## trigonal Sr2SnTe3 (P-3m1)
PBEsol results
elastic constant C13: 30.02 GPa
elastic constant C33: 59.23 GPa
elastic constant C44: 34.37 GPa
Poisson's ratio (Hill average): 0.258
longitudinal speed of sound in a polycrystal: 3.557 km/s
transverse speed of sound in a polycrystal: 2.032 km/s

## hexagonal BiTlSeTe (P-6m2)
BEEF-vdW results
elastic constant C13: 19.67 GPa
elastic constant C33: 44.56 GPa
elastic constant C44: 15.67 GPa
Poisson's ratio (Hill average): 0.285
longitudinal speed of sound in a polycrystal: 2.578 km/s
transverse speed of sound in a polycrystal: 1.414 km/s